1. rhombohedral LaFeSi₂(11-20) slab in No. 166, 3.9 Å film: r2SCAN meta-GGA DOS within ~0.2 eV of EF 0.592 states/eV per atom, spin polarization near EF -65.62 %, highest spin magnetic moment among all atomic sites 2.578 μ_B
2. rhombohedral HfZrSnS₆ in No. 146: r²SCAN+D3(BJ)+SOC formation energy -1.4 eV atom⁻¹
3. tetragonal zinc tantalate(001) slab in No. 136, 18.3 Å film: r2SCAN meta-GGA γ_surf 2.1 J m⁻²
4. anti-CdI2-type Ti2O in P-3m1, S substituting for O, 1 in 9: r2SCAN meta-GGA cell length a 2.996 Å, unit-cell parameter c 4.849 Å, ⟨d⟩ from the doped site to its 6 NNs 2.272 Å, ΔV_atom/V_atom 3.791 %
5. rhombohedral InCrO₂ in No. 166, Co atom occupying a Cr lattice site (CoCr), 1 in 7: HSE06 hybrid DFT highest spin magnetic moment among all atomic sites 2.894 μ_B
6. tetragonal Al₂PBi in No. 122: rSCAN directional harmonic mean hole mass ⟨1/mh*⟩⁻¹ 0.250 m0
7. monoclinic Sn₄S₆SeTe in No. 8, Sb atom occupying a Sn lattice site (SbSn) (next to 5 S and 1 Te), 1 in 8: AM05 (remark: doubtful: it includes the strain energy of another functional's geometry) substitutional energy 0.8 eV
8. tetragonal Pt₂Ni(100) slab in No. 139, 8.1 Å film: DFT (PBEsol) net magnetic moment μ 0.3 Bohr magnetons per atom
9. Ti2AlN in P63/mmc, (10-10) surface, 12.8 Å film: DFT (PBEsol) work function φ 3.8 eV
10. orthorhombic C2A in No. 46, Gd atom occupying a Ca lattice site (GdCa), 1 in 8: DFT (PBEsol) net spin magnetization integrated over the cell 6.074 μ_B, highest spin magnetic moment among all atomic sites 6.611 μ_B
11. triclinic Zn₂Ga₂Al₃ in No. 2: DFT-LDA DOS within ~0.4 eV of EF 0.366 states/eV per atom
12. monoclinic K₂SCl₆(110) slab in No. 12, 11.1 Å film: r2SCAN meta-GGA ionization energy 6.6 eV
13. orthorhombic Ca₂AgN in No. 63: r2SCAN meta-GGA cell length a 3.566 Å, b 18.41 Å, unit-cell parameter c 4.914 Å, ρ 4.159 g/cm³, mean nearest-neighbour distance 2.503 Å, shortest nearest-neighbor distance 2.387 Å
14. tetragonal Ba₄Mg₃Ag(110) slab in No. 123, 5.9 Å film: HISS calculated band gap 0.0 eV
15. tetragonal CaRuC in No. 129: r2SCAN meta-GGA DOS within ~0.4 eV of EF 0.434 states/eV per atom, VRH shear modulus G 38.16 GPa, VRH Young's modulus 94.72 GPa, c13 17.51 GPa, c33 70.60 GPa, c44 15.42 GPa
16. monoclinic InGa₃Sb₄ in No. 6, Sn atom occupying a Ga lattice site (SnGa) (site 2 of 3), 1 in 12: r2SCAN meta-GGA cell length a 7.260 Å, b 4.438 Å, unit-cell parameter c 7.714 Å, ⟨d⟩ from the doped site to its 4 NNs 2.866 Å, ΔV_atom/V_atom 2.255 %
17. monoclinic lutetium orthotantalate(001) slab in No. 12, 13.4 Å film: HSE06 hybrid DFT γ_surf 1.2 J m⁻²
18. orthorhombic GaAl₅P₃Sb₃ in No. 25, neutral antisite Ga on the P sublattice (GaP) (site 2 of 2), 24-atom cell, from the pure elements: DFT (PBEsol) formation energy E_f 2.7 eV
19. tetragonal CrRh(110) slab in No. 123, 9.2 Å film: r2SCAN meta-GGA work function φ 4.5 eV
20. tetragonal LaCr₂Si₂C in No. 123, neutral antisite Si on the Cr sublattice (SiCr), 24-atom cell: BEEF-vdW DOS within ~0.4 eV of EF 0.641 states/eV per atom, spin polarization near EF 4.86 %, net spin magnetization integrated over the cell 3.874 μ_B, highest spin magnetic moment among all atomic sites 0.862 μ_B
21. trigonal Mg₂ScPd₂(10-10) slab in No. 164, 11.7 Å film: PET-OMAD-S (machine-learned potential) γ_surf 1.3 J m⁻²
22. MnFe2Si in Fm-3m, Co substituting for Mn, 1 in 8: r²SCAN-L DOS within ~0.4 eV of EF 0.841 states/eV per atom, spin polarization near EF 58.53 %, net spin magnetization integrated over the cell 24.92 μ_B, highest spin magnetic moment among all atomic sites 2.384 μ_B
23. Ga4Al4P5As3 in Pmm2, neutral P-on-Ga antisite (site 2 of 4), 32-atom cell, from the pure elements: rSCAN (remark: doubtful: it includes the strain energy of another functional's geometry) formation energy E_f 2.8 eV
24. rhombohedral LiVSe₂(11-20) slab in No. 160, 6.7 Å film: HSE06 hybrid DFT mean nearest-neighbour distance 2.430 Å, height difference between the highest and lowest nuclei in the film 5.513 Å, shortest nearest-neighbor distance 2.246 Å